DFT results

Task: estimate the r2SCAN+rVV10 on rescaled r2SCAN geometries result for Br trapped at a vacancy of Ni in Ni3Si (space group Pm-3m) (remark: not checked against measurements; the small cell strains the interstitial, raising its energy).
Answer: log₁₀ c_v for 50% Br trapping at 100 °C (c_v in vacancies per host atom) -63.8, log₁₀ c_v for 50% Br trapping at 400 °C (c_v in vacancies per host atom) -35.3 and log₁₀ c_v for 50% Br trapping at 800 °C (c_v in vacancies per host atom) -22.1